Calculated properties

orthorhombic Nb4Co3Ni5 (Amm2) / PBEsol / density of states N(E) averaged over approximately E_F ± 0.4 eV: 1.401 states/eV per atom / spin polarization near the Fermi level: -1.04 % / maximum local spin moment: 0.459 μB / energy relative to the composition-weighted average of NbCo2 and NbNi2 in their P63/mmc forms: 13.56 meV atom⁻¹
rhombohedral Li2TeI6 (R-3), nanosheet, 1 layer thick / HSE06+D3 / EA: 4.03 eV
tetragonal RuPt4Pd3 (I4/mmm), (100) surface plane, 3.9 Å thick / r2SCAN / average nearest-neighbor distance ⟨d_NN⟩: 2.647 Å / slab thickness d between the centres of the outermost atoms: 2.780 Å / shortest nearest-neighbor distance: 2.575 Å
cubic UNi4Zn (F-43m), indium-for-zinc substitution (In_Zn), site fraction 1/4 / HSE06 / substitution energy: 0.20 eV
tetragonal Fe5Si3 (I4/mcm), germanium-for-silicon substitution (Ge_Si) (next to 8 Fe and 2 Si), site fraction 1/12 / HSE06 / density of states N(E) averaged over approximately E_F ± 0.4 eV: 0.263 states/eV per atom / spin polarization near the Fermi level: -26.47 % / net μ_spin per cell: 40.34 μB / maximum local spin moment: 2.345 μB
BaPd2SnSb (P4/nmm), (100) surface, 4.7 Å film / r2SCAN / WF: 3.65 eV
hexagonal Ca2TiIr3 (P6_3/mmc), neutral vacant titanium site (Va_Ti), 36-atom host supercell / mBEEF / density of states N(E) averaged over approximately E_F ± 0.4 eV: 0.673 states/eV per atom
tetragonal WPdNi2Ge2 (P4mm) / optB86b-vdW / density of states N(E) averaged over approximately E_F ± 0.4 eV: 0.714 states/eV per atom
tetragonal YCo2Ga2 (P4/nmm), (100) surface plane, 6.0 Å thick / PBEsol / WF: 4.12 eV
tetragonal Ca2Cu3ZnGe4 (P-4m2), neutral calcium on the copper site (Ca_Cu) (4-fold site), 30-atom host supercell / HSE06 / density of states N(E) averaged over approximately E_F ± 0.4 eV: 0.266 states/eV per atom
monoclinic Sc6Si2GeBr6 (C2/m) / rev-vdW-DF2 / density of states N(E) averaged over approximately E_F ± 0.4 eV: 0.247 states/eV per atom / energy relative to the composition-weighted average of Sc2GeBr2 and Sc2SiBr2 in their R-3m forms: 0.327 meV atom⁻¹
orthorhombic TiNi3Si4 (Pmc2_1), neutral vacant nickel site (Va_Ni) (12-fold site), 32-atom host supercell / LDA / density of states N(E) averaged over approximately E_F ± 0.4 eV: 0.453 states/eV per atom